hybrid DFT (HSE06) predicts that the (11-20) surface of CaPdAgZn (R3m) (4.4 Å film) has a computed band gap of 0.00 eV.

r2SCAN+SOC gives TaWMo2(110) (P4/mmm) (4.5 Å thin film) a density of states within about 0.2 eV of the Fermi level of 1.094 states/eV per atom.

MS-PBEl predicts that BaPt2Cd4 (P42/mnm) has a density of states within about 0.4 eV of the Fermi level of 0.339 states/eV per atom.

DFT (PBEsol) predicts that a 2D slab of ZrOTe (P4/nmm) (number of layers: 2) has an electron affinity of 4.45 eV.

DFT (PBEsol) predicts that RhCo5Ni (Cm) has a volume of 11.0 Å³/atom.

DFT (PBEsol) predicts that bismuth substituting for antimony (Bi(Sb)) in Pd5Cu2Sb (Fmmm) (sublattice concentration 1/4) has a density of states within about 0.4 eV of the Fermi level of 0.550 states/eV per atom.

DFT (PBEsol) gives GdPt2Ge2(100) (P4/nmm) (4.3 Å thin film) (remark: doubtful) a density of states within about 0.2 eV of the Fermi level of 0.502 states/eV per atom.

DFT (r2SCAN) predicts that hydrogen substituting for nitrogen (H(N)) (site 1 of 2) in Ta3CN2 (P-6m2) (sublattice concentration 1/16) has a lattice constant a of 2.971 Å, a lattice constant c of 17.31 Å, a mean distance from the doped site to its 6 nearest neighbours of 2.293 Å and a change in volume per atom of 0.241 %.

DFT (PBEsol) gives iron substituting for nickel (Fe(Ni)) (next to 4 Mn and 8 Ni) in MnNi6Ga (P4/mmm) (sublattice concentration 1/24) a density of states within about 0.4 eV of the Fermi level of 1.084 states/eV per atom, a spin polarisation near the Fermi level of 4.88 %, a net spin moment of the cell of 21.27 μB and a largest spin moment on one atom of 2.907 μB.

BEEF-vdW predicts that a neutral cadmium vacancy defect (v(Cd)) in cadmium tin arsenide (CdSnAs2) (P-4m2) (32-atom supercell, referenced to the pure elements) (remark: doubtful) has a formation energy of 1.56 eV.

r2SCAN+D3(BJ) predicts that nitrogen substituting for oxygen (N(O)) (1-fold site) in AgCrO3F (C2/m) (16.7% N-doped) has a net spin moment of the cell of 1 μB and a largest spin moment on one atom of 0.357 μB.

DFT (r2SCAN) gives the (010) surface of CrIr5 (Cmmm) (11.4 Å film) a density of states within about 0.2 eV of the Fermi level of 0.928 states/eV per atom, a spin polarisation near the Fermi level of 17.95 % and a largest spin moment on one atom of 2.208 μB.

DFT (r2SCAN) gives arsenic substituting for nitrogen (As(N)) (4-fold site) in Ca2VN3 (Cmc21) (sublattice concentration 1/18) a computed widest gap near the Fermi level of 2.017 eV and a computed gap between filled and empty levels of 2.017 eV.

TASK predicts that lead substituting for arsenic (Pb(As)) (site 3 of 3) in Ca2TiNi3As4 (C222) (sublattice concentration 1/12) (remark: doubtful: the average over energy may be far from the value at the Fermi level itself, and can even change the other way) has a density of states within about 0.4 eV of the Fermi level of 0.404 states/eV per atom.

HISS predicts that VAlO3(100) (P21/m) (9.8 Å thin film) (remark: not the ground state) has an ionization energy of 7.15 eV.

mBEEF gives Lu2MoO6(101) (I-42m) (15.4 Å thin film) (remark: doubtful: it includes the strain energy of another functional's geometry) a surface energy of 0.86 J/m2.